DFT-PBEsol gives a sheet of VOCl an average DOS within approximately ±0.2 eV of the Fermi level of 0.795 states/eV per atom, a spin polarization around the Fermi energy of 99.95 % and a max. atomic spin moment ms of 1.849 Bohr magnetons.